Formula	System	Functional	Remark	out-of-plane IR intensity per cell [km/mol]
alpha-cristobalite SiO2 (101) surface carrying 4.9 × 10¹⁴ single silanols/cm²	band of the antisymmetric Al-C stretch of CH3 bonded to two Al (mixed with the symmetric Al-C stretch of CH3 bonded to Al; one mode per cell) at the reacting site after the step O-SiMe3* + Al2Me6 → O-Al2Me5* + SiMe4 (earlier: SiMe3(NMe2) binds at O-H and loses NMe2 as HNMe2), 1.6 nm² cell	PBEsol	not checked against measurements; the product may have lower forms	3.2